Formula  System  Functional  Remark  Quadrupole coupling C_Q of ¹⁷O [MHz]  Field-gradient asymmetry η
amorphous InGaZnO₄ with a low mass density of 5.24 g cm⁻³  O atom (bonded to 1 In and 2 Ga; 2.84 Å from the defect) at an O vacancy (charge 0; the missing O was bonded to 2 Ga and 2 Zn; nearest metals Ga at 1.5 Å, Ga at 1.6 Å, Zn at 2.5 Å, Zn at 3.3 Å and Zn at 3.6 Å)  r2SCAN  such values missed their lab check; a learned potential made the glass  4.79  0.43